Computed values

We ran DFT-HSE06 on rhombohedral lutetium oxide hydroxide (LuO(OH)) in R3m and found that its calculated bandgap is 6.06 eV.